Crystal  Space group  System  Functional  Remark  γ_surf [J/m²]
tetragonal BaPt₂Zn₂  I4/mmm  (100)-oriented surface, film thickness 4.3 Å  AM05  doubtful: it includes the strain energy of another functional's geometry  1.18